At the DD-r2SCANH with spin-orbit coupling level, tetragonal LiBiOTe in P4/nmm, No. 129 shows a calculated band gap of 0.98 eV.

According to r2SCAN, trigonal Ni9Pd4SiTe25 in P3, No. 143 has a theoretical density of 7.45 g/cc, an E_hull (compound itself excluded from the hull) of 34 meV atom⁻¹, a cohesive energy of 3.30 eV per atom and a DOS at the Fermi level of 0.44 per eV per atom.

At the r2SCAN level, Mn2FeN3 in C2/c shows a magnetic moment of 0.00 μB/atom.

At the r2SCAN level, monoclinic MnFeSi2 in P21, No. 4 shows a shear modulus G of 119 GPa and a Young's modulus (Y) of 295 GPa.

At the PBEsol level, tetragonal La3BN3(2 1 0) in P4/mmm, No. 123 shows an E_vac − E_F of 2.35 eV.

At the r2SCAN+rVV10 level, orthorhombic Rb2Cu2ZnSeS2 in Pnma, No. 62 shows a theoretical density of 3.77 g/cc, an E_hull (compound itself excluded from the hull) of 106 meV atom⁻¹ and a cohesive energy of 3.34 eV per atom.

At the r2SCAN level, Ti2RuO6 in P42/mnm shows a formation energy per atom of -2.56 eV per atom.

At the r2SCAN+rVV10 level, the (001) surface of RaLa3Ga4 in Pmmn shows an E_vac − E_F of 2.10 eV.

At the r2SCAN level, orthorhombic Y2MgCo2 in Immm, No. 71 shows a magnetic moment of 0.00 μB/atom.

According to HSE06, Na4MgMoN4 in I222 has a calculated band gap of 3.01 eV.

At the r2SCAN level, monoclinic TlTaO4 in P2/c, No. 13 shows a formation energy per atom of -2.16 eV per atom.

At the r2SCAN+rVV10 level, tetragonal Mg2Cd3TeSe4 in I-4m2, No. 119 shows a compression modulus of 50 GPa.

According to r2SCAN, HfAl2Ge in I4/mmm has a compression modulus of 118 GPa.

According to r2SCAN+rVV10, orthorhombic Cs3VSe4 in Pnma, No. 62 has a magnetic moment of 0.00 μB/atom.

According to r2SCAN+rVV10, rhombohedral Ca7Cd4As4Te5 in R-3m, No. 166 has a calculated band gap of 1.14 eV.

According to r2SCAN, monoclinic Ir3O6(O2) in P21/c, No. 14 has a compression modulus of 158 GPa.